Computed values

HSE06+D3(BJ) predicts that a neutral O interstitial defect in Mo₃S₃Se₂Te (P1) (pure-element reservoirs, 36-atom supercell) (remark: doubtful: it includes the strain energy of another functional's geometry) has a formation energy of 1.3 eV.
hybrid DFT (HSE06) predicts that a neutral Ta-on-Ir antisite (next to 10 Ir and 2 Ta) in TaIr7 (Fm-3m) (32-atom cell) has a density of states within about 0.4 eV of the Fermi level of 0.559 states/eV per atom.
MACE-MPA-0 (machine-learned potential) gives Hg₄AgPd₄ (I4/mmm) a formation energy of -0.1 eV per atom.
DFT-PBEsol gives TiAlBr5Cl (P1) a formation energy of -1.3 eV per atom.
rVV10 gives a 2D form of HfZrS₃Se (C2/m) (5-layer slab) a mean electron effective mass of 0.40 electron masses.
DFT (LDA) gives a (100)-cut slab of HfGe₂ (hafnium digermanide) (ca. 8 Å thick, outermost germanium exchanged for lead) a computed band gap of 0.0 eV.
SevenNet-0 (machine-learned potential) predicts that a neutral Pt vacancy (site 3 of 4) in Pt₄CuAl₇ (R3m) (pure-element reservoirs, 48-atom supercell) has a formation energy of 2.9 eV.
DFT (LDA) gives a neutral Ge vacancy (next to 3 C and 1 Si) in GeSi₃C (Cm) (40 atoms/cell) a density of states within about 0.4 eV of the Fermi level of 0.177 states/eV per atom.
OFR2 predicts that BaSrMgGa₂As₄ (Cm) (remark: doubtful: it includes the strain energy of another functional's geometry) has a formation energy of -0.8 eV per atom.
hybrid DFT (HSE06) gives Co substituting for Ca in davemaoite (calcium metasilicate) (Pm3̄m) (x_Co = 12.5%) (remark: doubtful: the cell's symmetry or starting geometry may have kept it from a lower structure) a computed widest gap near the Fermi level of 3.975 eV, a computed gap between filled and empty levels of 3.975 eV and a largest spin moment on one atom of 2.817 μB.
HSE12s gives a neutral Al-on-Ga antisite defect (site 3 of 5) in ordered Ga₀.₈₇₅Al₀.₁₂₅Sb (Pmm2) (32 atoms/cell) a computed widest gap near the Fermi level of 1.027 eV and a computed gap between filled and empty levels of 1.027 eV.
HISS gives the (100) surface of V5W2Cr (I4/mmm) (8.5 Å film) a density of states within about 0.2 eV of the Fermi level of 0.813 states/eV per atom.
hybrid DFT (HSE06) predicts that Ca₂Ag(1 0 0) surface (I4/mmm) (3.7 Å thin film) has a computed band gap of 0.0 eV.
hybrid DFT (HSE06) predicts that Ba₄SbTe₂Br(1 0 0) surface (I4/mmm) (3.4 Å thin film) has a computed band gap of 1.4 eV.
hybrid DFT (HSE06) predicts that β-sodium gallate(0 1 0) surface (10.8 Å thin film) has a computed band gap of 4.0 eV.
vdW-DF3-opt1 predicts that ordered CdS₀.₇₅Te₀.₂₅(0 1 0) surface (Cm) (4.2 Å thin film) has an electron affinity of 3.9 eV.
r2SCAN+D3(BJ) gives Y2GeMoO8 (I-4) a static dielectric constant of 16.
DFT-PBEsol gives Ta substituting for La (3-fold site) in LaB₂C (R3̄m) (1 in every 6 substituted) a substitution energy of 1.7 eV.
DFT (r2SCAN) predicts that the neutral Mg self-interstitial in Mg₇TiH₁₆ (Fm3̄m) (24 atoms/cell) (remark: doubtful) has a spin polarisation near the Fermi level of -24.61 % and a largest spin moment on one atom of 0.141 μB.
DFT (r2SCAN) predicts that W substituting for Nb in Ti₃NbN (R3̄m) (1 in every 7 substituted) has a density of states within about 0.4 eV of the Fermi level of 0.590 states/eV per atom.
DFT (LDA) gives a 2D form of Sn₃ZnO₄ (Amm2) (1 layer thick) (remark: doubtful) an ionization potential of 5.2 eV.
CAM-B3LYP predicts that BaGeAsP (I2₁2₁2₁) has a computed band gap of 3.2 eV.
DFT (r2SCAN) gives Mg₄Rh₂SnGe(112̄0) surface (P6̄m2) (11.0 Å thin film) a work function of 4.2 eV.
DFT (r2SCAN) gives Ge substituting for Si in WSi (P4/nmm) (1 in every 16 substituted) a substitution energy of 0.8 eV.